First-principles data

Calculations on WO3 in Pm-3m (at 10 GPa) with r²SCAN (remark: doubtful) yield a hole effective mass (harmonic mean over directions) of 1.606 mₑ. With rVV10, we obtain for Si5H10N2Te2 in C2/c (at 6 GPa) a volume of 12 Å³ per atom. Calculations on tetragonal MnCo2Ga3 in P4/mmm with GGA-PBEsol yield a DOS near EF (about ±0.2 eV) of 0.435 states/eV per atom, a spin polarization around the Fermi energy of -6.89 %, an isotropic shear modulus μ (Hill approximation) of 79.08 GPa, an E_Hill of 206.2 GPa, a C11 of 288.2 GPa and a C12 of 107.1 GPa. With r²SCAN, we obtain for hexagonal NbCu2 in P6/mmm a volume of 14 Å³ per atom. With OFR2, we obtain for V2W2S7Te in P3m1 (on the lattice of Nb2W2S7Te) a DOS near EF (about ±0.4 eV) of 0.225 states/eV per atom, a spin polarization around the Fermi energy of -35.32 % and a largest local magnetic moment (spin contribution) of 0.933 μB. Calculations on monoclinic Ca2Hg3Cu2 in C2/m with GGA-PBEsol yield a theoretical band gap Eg of 0.0 eV. With DFT-LDA, we obtain for tetragonal Fe5Pt4Ni in P4/mmm a DOS near EF (about ±0.2 eV) of 0.794 states/eV per atom, a spin polarization around the Fermi energy of -42.13 % and a largest local magnetic moment (spin contribution) of 2.773 μB. With PET-MAD-S 1.6 (machine-learned potential), we obtain for rhombohedral GaAl4N2P3 in R3m (+1.6% biaxial strain in the (10-10) plane) an energy relative to the unstrained structure of 5.687 meV atom⁻¹ and an average in-plane normal stress (+ tensile, − compressive) of 3.450 GPa.